Calculated properties

With DFT-r2SCAN, we obtain for an O atom (bonded to 1 In, 2 Ga and 1 Zn; 2.72 Å from the defect) at interstitial H (charge -1; as H on metal; nearest metals In at 1.9 Å, In at 2.0 Å, Ga at 3.0 Å, Ga at 3.2 Å and In at 3.4 Å) in amorphous 2:3:1 indium-gallium-zinc oxide (remark: such values missed their lab check; a learned potential made the glass; the structure isn't a minimum in HSE06; usually not the lowest form at this charge; the sign means little, as η is near 1) a NQCC C_Q for ¹⁷O of -2.82 MHz and a quadrupolar asymmetry parameter η_Q of 0.94.
Calculations on an O atom (bonded to 1 In and 2 Ga; to 2 In and 2 Ga without the defect; 2.00 Å from the defect) at interstitial H (charge +1; as a hydroxyl; nearest metals In at 2.5 Å, Ga at 2.6 Å, In at 2.6 Å, Ga at 2.8 Å and In at 2.8 Å) in amorphous In-Ga-O with In:Ga = 2:1 with DFT-r2SCAN (remark: such values missed their lab check; a learned potential made the glass) yield a NQCC C_Q for ¹⁷O of 3.37 MHz and a quadrupolar asymmetry parameter η_Q of 0.58.